First-principles data

ScMg2Co (space group P4mm) was studied in r2SCAN, where its interband imaginary permittivity ε″ at 0.5 eV equals 51, its interband imaginary permittivity ε″ at 0.75 eV equals 46, its interband imaginary permittivity ε″ at 1 eV equals 37, its interband imaginary permittivity ε″ at 1.25 eV equals 26, its interband imaginary permittivity ε″ at 1.5 eV equals 20 and its interband imaginary permittivity ε″ at 2 eV equals 16.
Sr6PtAu5 intermetallic (space group Cmmm, #65) was studied in r2SCAN, where its interband imaginary permittivity ε″ at 3 eV equals 7.1 and its interband imaginary permittivity ε″ at 5 eV equals 4.2.
TaNbGe (tantalum niobium germanide) (space group Fmmm, #69) was studied in r2SCAN, where its interband imaginary permittivity ε″ at 0.5 eV equals 69, its interband imaginary permittivity ε″ at 0.75 eV equals 44, its interband imaginary permittivity ε″ at 1 eV equals 29, its interband imaginary permittivity ε″ at 1.25 eV equals 24, its interband imaginary permittivity ε″ at 1.5 eV equals 25 and its interband imaginary permittivity ε″ at 2 eV equals 25.
Within r2SCAN, AgCuHgSnS4 (space group I-4) is found to have an interband imaginary permittivity ε″ at 3 eV of 3.8 and an interband imaginary permittivity ε″ at 5 eV of 6.1.
Within r2SCAN+rVV10, BaBiAs (barium bismuth arsenide) (space group P21/m, #11) is found to have an interband imaginary permittivity ε″ at 0.5 eV of 33, an interband imaginary permittivity ε″ at 0.75 eV of 25, an interband imaginary permittivity ε″ at 1 eV of 26, an interband imaginary permittivity ε″ at 1.25 eV of 38, an interband imaginary permittivity ε″ at 1.5 eV of 17 and an interband imaginary permittivity ε″ at 2 eV of 6.5.
BaAuO2 (barium gold oxide) (space group P63/mmc, #194) was studied in r2SCAN, where its interband imaginary permittivity ε″ at 3 eV equals 0.22 and its interband imaginary permittivity ε″ at 5 eV equals 4.2.
BaMg2RuGa intermetallic (space group P4/mmm, #123) was studied in r2SCAN, where its interband imaginary permittivity ε″ at 0.5 eV equals 11, its interband imaginary permittivity ε″ at 0.75 eV equals 11, its interband imaginary permittivity ε″ at 1 eV equals 7.7, its interband imaginary permittivity ε″ at 1.25 eV equals 6.2, its interband imaginary permittivity ε″ at 1.5 eV equals 8.1 and its interband imaginary permittivity ε″ at 2 eV equals 6.8.
La5AuIn2 (space group Pbam) was studied in r2SCAN, where its interband imaginary permittivity ε″ at 3 eV equals 8.9 and its interband imaginary permittivity ε″ at 5 eV equals 6.5.